## hexagonal SiO2 (silicon(IV) oxide) (P6322), Sb dopant on a Si site, substitution level 1/12
HSEsol results
theoretical widest DOS gap near the Fermi level EF: 3.074 eV
theoretical energy of the lowest unoccupied state relative to the highest occupied state: 1.743 eV
total spin magnetic moment of the cell: 1 μB
largest local magnetic moment (spin contribution): 0.385 μB
expt.: undoped SiO2 (quartz, P3121): band gap 9.0 eV (approximate)

## rhombohedral MoW4S10 (R3m), As dopant on a S site (site 5 of 10), substitution level 1/30
optPBE-vdW results
remark: doubtful: it includes the strain energy of another functional's geometry
substitution energy: 2.05 eV

## VSe2H (R3m), sheet, 3 layers
rVV10 results
cleaving energy: 0.48 J/m2

## orthorhombic Al4GeSiO10 (Amm2), N dopant on an O site (site 4 of 6), substitution level 1/30
DFT-r2SCAN results
total spin magnetic moment of the cell: 1 μB
largest local magnetic moment (spin contribution): 0.641 μB

## tetragonal Nb4TaSe4 (I4/m)
PET-MAD-S 1.6 (machine-learned potential) results
Debye characteristic temperature from elastic data: 321.5 K

## rhombohedral Y5CN4 (R-3m)
DFT-PBEsol results
frequency of the lowest Γ-point optical mode (negative values denote imaginary frequencies): 90.12 cm-1

## tetragonal AlAgZr (I4mm)
r2SCAN+SOC results
theoretical bandgap: 0.00 eV

## hexagonal Sn3Pd2IrLa3 (P-62m), neutral interstitial Sn, 27-atom supercell, elemental reference states
DFT-HSE06 results
remark: doubtful: it includes the strain energy of another functional's geometry
formation energy: 2.37 eV

## monoclinic Al3Cu2Sr4 (C2/m)
DFT-r2SCAN results
frequency of the lowest Γ-point optical mode (negative values denote imaginary frequencies): 54.22 cm-1

## hexagonal CdBaOSe (P63mc), neutral interstitial Cd, 32-atom supercell, elemental reference states
DFT-PBEsol results
formation energy: 2.48 eV

## monoclinic Ti3PbO7 (P21/m), Ag dopant on a Pb site, substitution level 1/4
DFT-PBEsol results
total spin magnetic moment of the cell: 0.999 μB
largest local magnetic moment (spin contribution): 0.370 μB

## Y2FeNiGe4 (Amm2), (010) surface, 4.1 Å film
DFT-HSE06 results
theoretical bandgap: 0.00 eV

## hexagonal V3TaTe8 (P-6m2), neutral Te vacancy (site 2 of 4), 36-atom simulation cell
PBEsol+DMFT results
maximum long-time d-shell magnetic moment in the paramagnetic phase: 0.929 μB
largest equal-time local magnetic moment of any d shell: 2.091 μB

## monoclinic WMg3O6 (P21/c)
DFT-r2SCAN results
a: 5.095 Å
cell length b: 5.300 Å
c lattice constant: 9.093 Å

## Ba3In2AsP3 (Cm)
DFT-r2SCAN results
average distance from As to the nearest atom: 2.585 Å
average distance from P to the nearest atom: 2.614 Å

## rhombohedral VTiC (R3m), (11-20) surface, 7.5 Å thin film
DFT-PBEsol results
DOS within ~0.2 eV of EF: 0.949 states/eV per atom

## monoclinic Zn2Mg (C2/c)
DFT-r2SCAN results
a: 8.474 Å
cell length b: 4.743 Å
c lattice constant: 5.761 Å
density ρ: 5.282 g/cm³
mean NN distance: 2.721 Å
lattice angle β of the conventional cell: 122.6 deg
expt.: Zn2Mg (η', distorted Ni2In (B8_2) type, P21/m): density 4.34 g/cm³ (density from lattice constants, precipitate in Al-Zn-Mg alloy, electron diffraction)

## monoclinic Mg6TeSe5 (C2/m)
PET-OMat-S (machine-learned potential) results
compression modulus: 55 GPa

## hexagonal NaBC (P63/mmc), (11-20) surface, 7.0 Å thin film
DFT-HSE06 results
CBM depth below vacuum: 1.47 eV

## Ca2RhAl3 (R-3m), La substituting for Ca, 1 in 8
DFT-PBEsol results
substitution energy: -0.21 eV

## hexagonal MoWCr2N4 (P-6m2)
DFT-HSE06 results
DOS within ~0.2 eV of EF: 0.326 states/eV per atom

## orthorhombic AuCuRb2IBr5 (Fmm2)
DFT-HSE06 results
theoretical bandgap: 1.31 eV

## monoclinic Sn3AuNi (P21/c)
SevenNet-0 (machine-learned potential) results
frequency of the lowest Γ-point optical mode (negative values denote imaginary frequencies): 26.53 cm-1

## orthorhombic Nb2ZrC2 (Immm), (100) surface, 9.7 Å thin film
BEEF-vdW results
DOS within ~0.2 eV of EF: 0.458 states/eV per atom

## hexagonal InZnHf4C2 (P-6m2), Ge dopant on an In site, substitution level 1/4
DFT-r2SCAN results
DOS within ~0.4 eV of EF: 0.421 states/eV per atom

## monoclinic Pt6Rh2CoSc3 (C2/m)
SOGGA11 results
ΔEf: -0.87 eV per atom

## ScLuS2Br2, I dopant on a Br site (next to 2 Lu) in a sheet, substitution level 1/12
DFT-HSE06 results
remark: doubtful
CBM depth below vacuum: 4.04 eV

## tetragonal GaRh3 (I4/mmm)
DFT-r2SCAN results
DOS within ~0.2 eV of EF: 0.732 states/eV per atom
⟨vF⟩: 2.371 10⁵ m/s

## rhombohedral Pb2BiLa3Sn2O12 (R3)
DFT-HSE06 results
remark: doubtful: it includes the strain energy of another functional's geometry
enthalpy of mixing ΔH_mix from the R3 end members SnBi2PbO6 and SnLa2PbO6: 11.84 meV atom⁻¹

## cubic AlPtHfLi (F-43m), Cd dopant on an Al site, substitution level 1/8
DFT-PBEsol results
a: 6.285 Å
⟨d⟩ from the doped site to its 8 NNs: 2.765 Å
relative change in mean atomic volume: 1.048 %

## Cs2Li3At5 (C2/m), Pb substituting for Li (6-fold site), 1 in 9
DFT-HSE06 results
theoretical widest DOS gap near the Fermi level EF: 2.436 eV
theoretical energy of the lowest unoccupied state relative to the highest occupied state: 1.392 eV
total spin magnetic moment of the cell: 1 μB
largest local magnetic moment (spin contribution): 0.480 μB

## orthorhombic Zn6Mg2Cs2As5P (Fmm2)
SevenNet-l3i5 (machine-learned potential) results
ω_max(Γ) of the simulation cell: 283.6 cm-1
enthalpy of mixing ΔH_mix from the Pmm2 end members CsMgZn3As3 and CsMgZn3P3: -2.045 meV atom⁻¹